[r2SCAN ΔSCF] a-InGaZnO4 (cooling rate 3 K/ps), O atom (neighbours Ga at 1.83 Å (which has 4 O), Ga at 1.87 Å (5 O), In at 2.22 Å (5 O); 3.32 Å from the defect) at an O vacancy (charge 0; the missing O was bonded to 2 In and 1 Zn; nearest metals In at 1.8 Å, In at 1.9 Å, Zn at 2.0 Å, Ga at 3.0 Å and Zn at 3.4 Å) (remark: not checked against measurements; a learned potential made the glass): core-electron binding energy shift ΔCEBE of O 1s from the O mean in the defect-free film = -0.58 eV
[PBEsol ΔSCF on r2SCAN+rVV10 geometries] α-cristobalite SiO2(101) with 4.9 single silanols per nm², O atom (in C13H17HfO4; bonded to C and O; one of 2 alike) of the adsorbed product of the step O-Hf(MeCp)2(OMe)* + O3 → O-Hf(MeCp)(OMe)(MeCpO3)* (earlier: Hf(MeCp)2Me(OMe) binds at O-H and loses Me as CH4), coverage 0.61 per nm² (remark: not checked against measurements; the product may have lower forms; less sure, as electrons probably drifted into a level that the hole pulls down): O 1s binding energy minus that of O bonded to O in gaseous O3 = -2.77 eV